- 2H-SiC: MS2 lowest optical phonon frequency at Γ (imaginary shown as negative) 260.7 cm^-1
- Lu2MnS4 (Fd-3m), +1.5% uniaxial strain along [110], other dimensions held: GGA-PBEsol largest local magnetic moment (spin contribution) 4.238 Bohr magnetons, elastic strain energy 1.576 meV/atom, uniaxial stress σ (positive in tension) 1.629 GPa